Simulation summary

At the PET-MAD-S 1.6 (machine-learned potential) level, Au2Cu (Cmmm, orthorhombic) shows an E − E(I4/mmm ordering) of 27.66 meV/atom.
At the DFT (LDA) level, RbCuF6 (R-3, rhombohedral) (on the lattice of CsCuF6) shows a second-order elastic constant C11 of 41.07 GPa, a second-order elastic constant C12 of 33.68 GPa, a second-order elastic constant C13 of 13.04 GPa, a second-order elastic constant C33 of 51.56 GPa and a second-order elastic constant C44 of 0.35 GPa.
According to DFT-HSE06, BaInP (P63/mmc) (on the lattice of BaAgP) has an electronic DOS in a window of about ±0.2 eV centered on the Fermi energy of 0.244 states/eV per atom.
At the DFT (LDA) level, In2CaGe (Fm-3m, cubic) (on the lattice of Li2CaGe) shows an electronic DOS in a window of about ±0.2 eV centered on the Fermi energy of 0.378 states/eV per atom and a Fermi velocity averaged over the Fermi surface of 9.770 10⁵ m/s.